With r²SCAN, we obtain for a sheet of CoSBr an electron affinity of 5.88 eV.
With GGA-PBEsol, we obtain for a (001)-oriented surface of wolframite-type ScTaO₄ (film 10.3 angstroms in thickness) an electron affinity of 3.44 eV.
Calculations on a sheet of Bi2Sb2S3Te3 [Cm] (2 layers) with HSE (remark: doubtful: the run may have ended in a false, metastable or unconverged electronic or spin state) yield an electron affinity of 4.80 eV.
Calculations on a (112̄0)-oriented surface of AlGaN₂ [P3m1] (film 7.9 angstroms in thickness) with GGA-PBE yield an electron affinity of 3.66 eV.
As measured, SiO2 (amorphous) has an electron affinity of 0.9 eV (300 K, approximate). Calculations on a (100)-oriented surface of alpha-cristobalite SiO₂ (film 7.6 angstroms in thickness) with PW91 yield an electron affinity of 2.55 eV.
With rev-vdW-DF2, we obtain for a (110) thin film of PbSe (ca. 13 Å thick, outermost lead exchanged for tin) an electron affinity of 4.40 eV.
Calculations on the (10-10) surface of PbCdTe2 [R-3m] (3.9 Å film) with GGA-PBE yield an electron affinity of 4.10 eV.
Calculations on a (112̄0)-oriented surface of A-type Sc₂O₃ (film 10.1 angstroms in thickness) with GGA-PBE yield an electron affinity of 1.52 eV.
Calculations on a (001)-oriented surface of α-cristobalite GeO₂ (film 14.4 angstroms in thickness) with HSE06@PBE yield an electron affinity of 5.28 eV.
With GGA-PBEsol, we obtain for a (010)-oriented surface of RbBSe₃ [P2₁/c] (film 18.4 angstroms in thickness) an electron affinity of 2.19 eV.
Calculations on a (110)-oriented surface of Na₄H₃F [P4/mmm] (film 9.6 angstroms in thickness) with HSE06@PBE yield an electron affinity of 0.78 eV.
With GGA-PBE, we obtain for a (112̄0)-oriented surface of ZnSiN₂ [R3m] (film 4.6 angstroms in thickness) an electron affinity of 4.53 eV.
With HSE06@PBE, we obtain for the (11-20) surface of TlNaF2 [R-3m] (7.0 Å film) an electron affinity of 2.03 eV.
With TPSS, we obtain for the (100) surface of Cd5Se4Te [I-4m2] (6.7 Å film) an electron affinity of 4.03 eV.
With GGA-PBEsol, we obtain for a (100)-oriented surface of HfZrTi₂O₈ [I4̄m2] (film 3.4 angstroms in thickness) an electron affinity of 3.80 eV.
With GGA-PBEsol, we obtain for the (11-20) surface of Cd3ZnS2Se2 [R3m] (6.2 Å film) an electron affinity of 4.08 eV.
With GGA-PBEsol, we obtain for a (101̄1)-oriented surface of Rb₂O [R3̄m] (film 18.2 angstroms in thickness) an electron affinity of 1.43 eV.
With GGA-PBEsol, we obtain for a (0001)-oriented surface of ε-Lu₂S₃ (film 6.0 angstroms in thickness) an electron affinity of 3.07 eV.
With GGA-PBEsol, we obtain for a (112̄0)-oriented surface of hexagonal diamond Si (7.7 Å film with H-terminated surfaces) an electron affinity of 3.30 eV.
Calculations on the (11-20) surface of NaSnP [P63mc] (5.9 Å film) with TPSS yield an electron affinity of 3.11 eV.
With SCAN, we obtain for a (010)-oriented surface of SrCaH₄ [Pmc2₁] (film 20.8 angstroms in thickness) an electron affinity of 0.79 eV.
With r²SCAN, we obtain for a free-standing 2D crystal of WMoSe₄ [C2/m] (2-layer) an electron affinity of 3.91 eV.
With GGA-PBEsol, we obtain for the (110) surface of HfSi2C3 [Cmc21] (5.0 Å film) an electron affinity of 2.69 eV.
With GGA-PBEsol, we obtain for a (112̄0)-oriented surface of Al₂PSb [P3m1] (film 12.3 angstroms in thickness) an electron affinity of 4.03 eV.
Calculations on a free-standing 2D crystal of GeSe with RPBE yield an electron affinity of 3.24 eV.
Calculations on a free-standing 2D crystal of HfSSe [P3m1] (3-layer) with r²SCAN (remark: doubtful) yield an electron affinity of 5.05 eV.
Calculations on a free-standing 2D crystal of Ga₂SeS [P6₃mc] (3-layer) with r2SCAN+D3(BJ) (remark: doubtful) yield an electron affinity of 4.37 eV.
With GGA-PBE, we obtain for a (100)-oriented surface of ScInO₃ [C2/m] (film 5.8 angstroms in thickness) an electron affinity of 3.91 eV.
With r2SCAN+D4, we obtain for the (100) surface of MgZn4S5 [Imm2] (3.8 Å film) an electron affinity of 2.97 eV.
With HSE, we obtain for a free-standing 2D crystal of FePTe₃ an electron affinity of 4.65 eV.
Calculations on a free-standing 2D crystal of Sb₂SSeTe [P2₁/m] (1 ML) with PBE+D3(BJ) yield an electron affinity of 4.45 eV.
Calculations on a sheet of 3R-MoSSe [R3m] (2 layers) with HSE06@PBE (remark: doubtful) yield an electron affinity of 3.21 eV.